## AgCNS in Pnnm, +1.5% biaxial strain in the (001) plane, other dimensions held
LDA results
energy relative to the unstrained cell: 1.627 meV/atom
mean in-plane stress, positive in tension: 0.909 GPa

## β-Ga2O3, -0.8% uniaxial strain parallel to [100]
r2SCAN results
energy relative to the unstrained cell: 0.389 meV/atom
uniaxial stress, positive in tension: -1.264 GPa

## AcCsTeSe in R3m, +1% uniaxial deformation along [11-20], cell otherwise fixed
MACE-MPA-0 (machine-learned potential) results
energy relative to the unstrained cell: 0.631 meV/atom
uniaxial stress, positive in tension: 0.459 GPa

## 2H-SnS2 in P-3m1, -3% uniaxial strain along [1-100]
optPBE-vdW results
energy relative to the unstrained cell: 7.470 meV/atom
uniaxial stress, positive in tension: -3.259 GPa

## ordered MgSe0.25Te0.75 in I-42m, +1.6% equibiaxial strain in (001)
PET-OMat-S+D3(BJ) (machine-learned potential) results
energy relative to the unstrained cell: 1.345 meV/atom
mean in-plane stress, positive in tension: 0.435 GPa

## Ba2CN2Br2 in C2/m, -1.5% equibiaxial strain in (001)
PET-MAD-S 1.6+D3(BJ) (machine-learned potential) results
energy relative to the unstrained cell: 1.737 meV/atom
mean in-plane stress, positive in tension: -0.693 GPa

## Ga5P2As2Sb in R3m, -0.5% equibiaxial strain in (10-10)
r2SCAN results
energy relative to the unstrained cell: 0.552 meV/atom
mean in-plane stress, positive in tension: -0.792 GPa

## alpha-PtTi, +3% uniaxial strain parallel to [001]
PET-OMat-S (machine-learned potential) results
energy relative to the unstrained cell: 9.556 meV/atom
uniaxial stress, positive in tension: 6.421 GPa

## SnSi5 in I-4m2, +2.4% uniaxial strain along [110]
PBEsol results
energy relative to the unstrained cell: 4.027 meV/atom
uniaxial stress, positive in tension: 2.478 GPa

## AgLuFr2Br6 in Fm-3m, +1.5% uniaxial deformation along [110], cell otherwise fixed
PET-MAD-S 1.6 (machine-learned potential) results
energy relative to the unstrained cell: 0.834 meV/atom
uniaxial stress, positive in tension: 0.493 GPa

## SnTaNbO6 in Cm, -1% biaxial strain in the (001) plane
SevenNet-l3i5 (machine-learned potential) results
energy relative to the unstrained cell: 1.712 meV/atom
mean in-plane stress, positive in tension: -1.820 GPa

## Zn6SeSTe4 in I222, -1.6% equibiaxial strain in (010)
PBEsol results
energy relative to the unstrained cell: 4.063 meV/atom
mean in-plane stress, positive in tension: -1.809 GPa